Compound	Case	Theory	Electron work function [eV]
RhAuIn4	(101)-cut slab, ≈7-Å-thick layer, film plane {111} in the underlying cubic frame	r2SCAN meta-GGA	4.15